Computed values

[r2SCAN] Be(OH)F in Cc, No. 9: high-frequency dielectric constant = 2.07, lowest zone-center optical phonon frequency = 146 1/cm, ω_max(Γ) with LO–TO splitting = 3682 1/cm